With HSE, we obtain for Ba4 H4 Se1 Te1 in Cmmm, no. 65 a mean interatomic distance between selenium and its 20 nearest neighbouring atoms of 3.929 Å.